Computed values

Formula & Symmetry & System & Theory & Remark & Result \\
\hline
TaHfSi₂C₄ & #156 & (112̄0) face, thickness t = 8.1 Å & DFT-HSE06 & - & electron work function 3.4 eV \\
beta-ZrBaF₆ & - & (110) face, thickness t = 15.8 Å & DFT-HSE06 & - & calculated band gap 8.6 eV \\
Y₈As₄P₃S & #166 & neutral As-on-P antisite defect, supercell size: 32 atoms & DFT-HSE06 & - & electronic density of states near the Fermi level (within about 0.4 eV) 0.147 states/eV per atom \\
Mg₂BaP₂O₈ & #148 & As at the P position, As doping level: 25% & GW (G₀W₀@HSE06) & - & calculated maximum gap around the Fermi energy 8.311 eV; calculated energy gap between occupied and unoccupied states 8.311 eV \\
Pd-Sn compound Pd₃Sn₄ & #166 & - & SevenNet-0 (machine-learned potential) & - & elastic constant C44 17.08 GPa; Poisson's ratio (Hill) 0.429; polycrystalline longitudinal elastic wave velocity vl 3.411 km/s; transverse wave speed cT in a polycrystalline solid 1.200 km/s; Debye temperature ΘD from the average sound velocity 145.3 K \\
Sn₃Ge₅Si₄ & #8 & Sb at the Sn position (next to 3 Ge and 1 Sn), 1 in every 9 substituted & DFT (LDA) & - & calculated energy gap between occupied and unoccupied states 0.000 eV \\
MgZn5O6 & Pm & - & HSEsol & - & calculated maximum gap around the Fermi energy 2.612 eV; calculated energy gap between occupied and unoccupied states 2.612 eV \\
Zr-Pt-Ga compound Zr₄PtGa₃ & #123 & - & SevenNet-l3i5 (machine-learned potential) & doubtful: it relaxed to a cell whose proportions differ from the given one's by over 8% & volume per atom 19 Å³ per atom \\
RbK₃Au₂P₂ (rubidium potassium gold phosphide) & #6 & neutral P-site vacancy (site 1 of 2), 32-atom supercell, elemental reference states & PET-OMat-S (machine-learned potential) & - & E_f 2.3 eV \\
NbVO₅ (niobium vanadium oxide) & #129 & (100) face, thickness t = 6.8 Å & DFT-PBEsol & - & E_vac − E_VBM 7.7 eV \\
Y₂ScAlO₆ (yttrium scandium aluminum oxide) & #14 & Lu at the Y position, 1 in every 8 substituted & DFT-r2SCAN & - & ΔE_sub 0.2 eV \\
monoclinic Pt₃Si & - & - & DFT-HSE06 & - & electronic density of states near the Fermi level (within about 0.4 eV) 0.199 states/eV per atom \\
Pb4Zr3TiO12 & Cm & - & DFT-HSE06 & - & a 11.70 Å; b-axis lattice constant 11.59 Å; c-axis lattice parameter 4.186 Å; β (conventional cell) 91.15 deg \\
M-type TaGdO₄ & - & Nb at the Ta position, 1 in every 4 substituted & DFT-PBEsol & - & net magnetic moment of the simulation cell (spin only) 28 Bohr magnetons; maximum local spin moment 6.872 Bohr magnetons \\
güggenite (Cu₂MgO₃) & - & Bi at the Cu position, Bi doping level: 25% & DFT (LDA) & - & electronic density of states near the Fermi level (within about 0.4 eV) 0.355 states/eV per atom \\
Fe-Ni compound Fe₃Ni & #71 & (010) face, thickness t = 9.8 Å & EAM (force field) & - & surface energy per unit area 1.6 J m-2 \\
Ga₂InP₂Sb & #44 & (010) face, thickness t = 10.3 Å & PET-MAD-S 1.6+D3(BJ) (machine-learned potential) & - & surface energy per unit area 0.8 J m-2 \\
In₄GeS₃ & #59 & - & DFT-PBEsol & - & min. optical phonon freq. at Γ (imag. as negative) 16.97 cm^-1 \\
Rh₂Au₂Ge₂Se₅S₃ & #8 & - & GW (G₀W₀@r²SCAN) & - & calculated band gap 0.8 eV \\
Ba-Ca compound Ba₅Ca & #123 & (110) face, thickness t = 10.3 Å & DFT-HSE06 & - & calculated band gap 0.0 eV \\
V-Mo-Co compound V₂MoCo & #225 & neutral Mo-site vacancy, supercell size: 32 atoms & r²SCAN+rVV10 & - & electronic density of states near the Fermi level (within about 0.4 eV) 0.814 states/eV per atom; spin polarisation near the Fermi level 40.42 %; net magnetic moment of the simulation cell (spin only) 8.348 Bohr magnetons; maximum local spin moment 1.485 Bohr magnetons \\
B₂NP & #115 & (100) face, thickness t = 4.3 Å & DFT-r2SCAN & - & average nearest-neighbour interatomic distance 1.696 Å; slab thickness between the outermost nuclei 3.571 Å; shortest interatomic contact 1.558 Å \\
InBiSe₂ (indium bismuth selenide) & #160 & neutral interstitial Bi, supercell size: 28 atoms & DFT-HSE06 & - & calculated energy gap between occupied and unoccupied states 0.000 eV \\
Sr₃NaSb₂H & #71 & - & DFT (LDA) & doubtful: it includes the strain energy of another functional's geometry & formation enthalpy -1.0 eV atom⁻¹ \\